Computed values

compound & space group & functional & result \\
\hline
Sr3Sc2Si3O12 & Ia-3d & r²SCAN & magnitude of the O quadrupole coupling constant 3.90 MHz; highest ν_NQR(O) 1.15 MHz \\
BaSrCuSi3 & Fmmm & r²SCAN & magnitude of the Sr quadrupole coupling constant 18.2 MHz; highest ν_NQR(Sr) 3.03 MHz; electric field gradient V_zz at Cu 6.60 ×10²¹ V/m²; Cu quadrupolar asymmetry parameter η_Q 0.03; magnitude of the Cu quadrupole coupling constant 35.1 MHz; highest ν_NQR(Cu) 17.6 MHz \\
Ca3CuGa3Sn2 & P-62m & r²SCAN & magnitude of the Cu quadrupole coupling constant 0.316 MHz; highest ν_NQR(Cu) 0.158 MHz; electric field gradient V_zz at Ga -4.20 ×10²¹ V/m²; Ga quadrupolar asymmetry parameter η_Q 0.33; magnitude of the Ga quadrupole coupling constant 17.3 MHz; highest ν_NQR(Ga) 8.83 MHz \\
TaCoRhCu & Pmmm & r²SCAN & magnitude of the Co quadrupole coupling constant 32.3 MHz; highest ν_NQR(Co) 6.35 MHz; electric field gradient V_zz at Rh -7.29 ×10²¹ V/m²; Rh quadrupolar asymmetry parameter η_Q 0.71; electric field gradient V_zz at Cu 2.38 ×10²¹ V/m²; Cu quadrupolar asymmetry parameter η_Q 0.85 \\
Ba2BiSb & Amm2 & r²SCAN+rVV10 & magnitude of the Sb quadrupole coupling constant 618 MHz; highest ν_NQR(Sb) 185 MHz \\
Rb4K2In2O5 & C2/m & r²SCAN & magnitude of the In quadrupole coupling constant 202 MHz; highest ν_NQR(In) 33.2 MHz \\
Er3Cu3Sb4 & I-43d & r²SCAN & magnitude of the Sb quadrupole coupling constant 217 MHz; highest ν_NQR(Sb) 65.1 MHz \\
K3NaMg2Pb2 & Pm & r²SCAN & magnitude of the Mg quadrupole coupling constant 17.6 MHz; highest ν_NQR(Mg) 5.29 MHz \\
Li2BeBr4 & I-42m & r²SCAN+rVV10 & magnitude of the Be quadrupole coupling constant 0.032 MHz; highest ν_NQR(Be) 0.016 MHz; electric field gradient V_zz at Br 15.1 ×10²¹ V/m²; Br quadrupolar asymmetry parameter η_Q 0.56; magnitude of the Br quadrupole coupling constant 113 MHz; highest ν_NQR(Br) 59.1 MHz \\
C10H6Br4Cl2CoN2 & P-4b2 & r²SCAN+rVV10 & magnitude of the N quadrupole coupling constant 3.33 MHz; highest ν_NQR(N) 2.65 MHz; electric field gradient V_zz at Br 77.6 ×10²¹ V/m²; Br quadrupolar asymmetry parameter η_Q 0.04; magnitude of the Br quadrupole coupling constant 579 MHz; highest ν_NQR(Br) 290 MHz \\
ScNiCuSi2 & I-4m2 & r²SCAN & magnitude of the Ni quadrupole coupling constant 0.629 MHz; highest ν_NQR(Ni) 0.314 MHz; electric field gradient V_zz at Cu 0.84 ×10²¹ V/m²; Cu quadrupolar asymmetry parameter η_Q 0.00; magnitude of the Cu quadrupole coupling constant 4.47 MHz; highest ν_NQR(Cu) 2.24 MHz \\
KAsS3 & P2_1 & r²SCAN+rVV10 & magnitude of the As quadrupole coupling constant 171 MHz; highest ν_NQR(As) 86.9 MHz \\